DFT results

We ran DFT-PBEsol on AgEu<sub>2</sub>Mg (Amm2) (remark: doubtful) and found that its lattice constant b is 3.918 Å.
We ran DFT-HSE06 on AuCdCuGeS<sub>3</sub>Te (P1) (pressurized to 4 GPa) (remark: doubtful: two programs disagree under PBEsol) and found that its lattice constant b is 5.655 Å.